{"formula": "Hg₂Zn₃S₂Se₃", "sg": "Imm2", "xc": "DFT-HSE06", "theoretical band gap [eV]": 1.02}
{"formula": "XA-type Fe₂CoSi", "case": "+2% biaxial strain in the (001) plane", "xc": "GAM", "theoretical band gap [eV]": 0.00}
{"formula": "Nb12O29", "sg": "C2/m", "case": "+1.6% biaxial strain in the (100) plane, other dimensions held", "xc": "DFT (LDA)", "theoretical band gap [eV]": 0.00}
{"formula": "Sr₂CaZr₃O₉", "sg": "Pm", "xc": "DFT (LDA)", "theoretical band gap [eV]": 3.70}
{"formula": "Ru₆PtPd", "sg": "Fm3̄m", "xc": "DFT-HSE06", "theoretical band gap [eV]": 0.00}
{"formula": "Cu₂InAlS₂Se₂", "sg": "P1", "case": "at 4.5 GPa", "xc": "SCAN0", "theoretical band gap [eV]": 2.86}
{"formula": "Ir2CoPt", "sg": "P4mm", "case": "spins 90° spiral", "xc": "DFT-r2SCAN", "theoretical band gap [eV]": 0.00}
{"formula": "NpRh₂Ge₂", "sg": "I4/mmm", "xc": "optB86b-vdW", "theoretical band gap [eV]": 0.00}